First-principles data

Compound, Case, Functional, Remark, Result
α-cristobalite SiO2(101) with 4.9 single silanols per nm², "C atom (in C7H17HfN2O2; bonded to 2 H, N and C; one of 2 alike) of the adsorbed product of the step O-Hf(NEtMe)3* + HCOOH → O-Hf(NEtMe)2(O2CH)* + HNEtMe (earlier: Hf(NEtMe)4 binds at O-H and loses NEtMe as HNEtMe), coverage 0.61 per nm²", r2SCAN ΔSCF on r2SCAN+rVV10 geometries, "its lab check passed, but had no case like this; the product may have lower forms", "C 1s core-level binding energy (CLBE, from the surface's pre-adsorption vacuum level, aligned to one measured peak) 290.85 eV"
surface-hydroxylated (0001) α-Al2O3 (areal density of bridging OH = 15.3 nm⁻²), "C atom (in C6H14O3V; bonded to 3 H and C; one of 4 alike) of the adsorbed product of the step O-H* + VO(OiPr)3 → O-VO(OiPr)2* + iPrOH, adsorbed at an areal density of 0.73/nm²", HSE06 ΔSCF on r2SCAN+rVV10 geometries, "its lab check passed, but had no case like this; the product may have lower forms", "C 1s core-level binding energy (CLBE, from the surface's pre-adsorption vacuum level, aligned to one measured peak) 289.74 eV"
"bare Si(111), with adatoms and rest atoms (2×2)", "C atom (bonded to 2 O and C, and to Si of the surface) of intact adsorbed acetic acid, coverage 0.65 per nm²", HSE06 ΔSCF on r2SCAN+rVV10 geometries, "the real surface's full reconstruction is left out; at best metastable, as a reacted form is lower; a bond of the surface opens", "C 1s core-level binding energy (CLBE, from the surface's pre-adsorption vacuum level, aligned to one measured peak) 292.03 eV"
clean (100)-oriented TiN surface, "C atom (in CH3; bonded to 3 H, and to Ti of the surface) of the adsorbed product of the step InMe3 → InMe2* + Me*, adsorbed at an areal density of 0.86/nm²", PBEsol ΔSCF on r2SCAN+rVV10 geometries, "its lab check passed, but had no case like this; the product may have lower forms", C 1s core-level binding energy relative to E_F (calibrated against one experimental peak) 282.93 eV